{"compound": "ScCoGe(10-10) surface", "space_group": "P-62m", "system": "16.5 Å film", "method": "DFT-LDA", "remark": "doubtful: it includes the strain energy of another functional's geometry", "specific surface energy [J/m^2]": 2.36}
{"compound": "HgAlSCl", "space_group": "P3m1", "system": "(11-20) surface, 9.1 Å film", "method": "DFT (PBEsol)", "specific surface energy [J/m^2]": 0.20}
{"compound": "NbRuNiAl(100) surface", "space_group": "I-4m2", "system": "8.0 Å film", "method": "SCAN+rVV10", "remark": "doubtful: it includes the strain energy of another functional's geometry", "specific surface energy [J/m^2]": 2.72}
{"compound": "ZrNbGa(100) surface", "space_group": "P4/nmm", "system": "3.8 Å film", "method": "r2SCAN+D3(BJ)-ATM", "specific surface energy [J/m^2]": 2.32}
{"compound": "AgCu2Al4(100) surface", "space_group": "I4mm", "system": "4.1 Å film", "method": "DFT (PBEsol)", "remark": "doubtful: the cell's symmetry or starting geometry may have kept it from a lower structure", "specific surface energy [J/m^2]": 1.33}
{"compound": "Pd3AuCu(001) surface", "space_group": "C2/c", "system": "6.7 Å film", "method": "EAM (force field)", "specific surface energy [J/m^2]": 1.40}
{"compound": "Au3Sn2(010) surface", "space_group": "Fdd2", "system": "3.5 Å film", "method": "r2SCAN meta-GGA", "specific surface energy [J/m^2]": 0.59}
{"compound": "Cd4HgO5(100) surface", "space_group": "C2/m", "system": "14.4 Å film", "method": "r2SCAN+D3(BJ)", "specific surface energy [J/m^2]": 1.81}
{"compound": "Hf3TiP4(11-20) surface", "space_group": "P3m1", "system": "7.2 Å film", "method": "HSE06 hybrid DFT", "remark": "doubtful: it includes the strain energy of another functional's geometry", "specific surface energy [J/m^2]": 1.80}
{"compound": "Ni3AsS(010) surface", "space_group": "Pmc21", "system": "12.9 Å film", "method": "HSE06 hybrid DFT", "remark": "doubtful: it includes the strain energy of another functional's geometry", "specific surface energy [J/m^2]": 0.56}
{"compound": "Ru5Ir(10-10) surface", "space_group": "P-62m", "system": "4.0 Å film", "method": "r2SCAN+SOC", "specific surface energy [J/m^2]": 3.32}
{"compound": "PtGeS(100) surface", "space_group": "Pca21", "system": "5.9 Å film", "method": "DFT (PBEsol)", "specific surface energy [J/m^2]": 0.77}